- OsOF3 (No. 87): r2SCAN+rVV10 calculated direct gap Eg^dir 0.91 eV
- Fe2NiIrPt (Imm2): DFT-r2SCAN total magnetic moment per atom 1.70 μB/atom
- Hf4Nb2O13 (Ima2): r2SCANh calculated direct gap Eg^dir 3.38 eV, ρ 9.25 g/cm^3, signed distance to the hull of all other phases (positive above) 40 meV per atom
- Na4PtCrSe4 (No. 4): DFT-PBE volume per atom 23.6 A^3/atom
- Li10Ca3O5(BO3)2 (C2/m): DFT-r2SCAN calculated direct gap Eg^dir 5.08 eV
- orthorhombic barium bromide (No. 62): DFT-r2SCAN formation enthalpy -2.55 eV/atom; vs lab value: formation enthalpy -755 kJ/mol (298 K)
- potassium metagallate (No. 122): DFT-r2SCAN calculated band gap 3.76 eV
- lithium manganese silicate (No. 36): DFT-PBE formation enthalpy -2.23 eV/atom
- U3TiSb5 (P63/mcm): DFT-PBE formation enthalpy -0.40 eV/atom
- Chevrel-phase Mo3Te4: DFT-r2SCAN K0 37 GPa
- K2AlCl4F (No. 123): r2SCAN+rVV10 ρ 2.30 g/cm^3, signed distance to the hull of all other phases (positive above) 14 meV per atom, atomisation energy per atom 3.91 eV/atom
- Li3Fe2Si2O8 (No. 1): r2SCAN+U maximum magnetic moment on an individual atom 3.82 μB, magnetization 0.00 T, min(E_non-FM) − EFM -5 meV per magnetic atom
- NaInSe2 (No. 122): r2SCANh calculated direct gap Eg^dir 2.51 eV, ρ 4.06 g/cm^3, signed distance to the hull of all other phases (positive above) -39 meV per atom
- SrZrF6 (Fm-3m): DFT-r2SCAN ρ 2.79 g/cm^3, signed distance to the hull of all other phases (positive above) 58 meV per atom, atomisation energy per atom 5.70 eV/atom
- TiPdBe (No. 62): DFT-r2SCAN formation enthalpy -0.46 eV/atom
- barium magnesium carbonate (No. 176): DFT-r2SCAN ε_elec from r2SCAN 2.66